ωB97X-D3(BJ) gives the product complex of the gas-phase ligand exchange Cu(P(CH3)3)(acac) + SiH2Cl2 → Cu(P(CH3)3)Cl + SiH2ClOC(CH3)(CHC(CH3)(O)) (singlet; acac: acetylacetonate) a Cu-O distance (bond that the reaction breaks) of 2.87 Å, a Cu-O Mayer bond order (bond that the reaction breaks) of 0.00, a Si-Cl distance (bond that the reaction breaks) of 4.38 Å, a Si-Cl Mayer bond order (bond that the reaction breaks) of 0.00, a Cu-Cl distance (bond that the reaction forms) of 2.13 Å and a Cu-Cl Mayer bond order (bond that the reaction forms) of 0.85.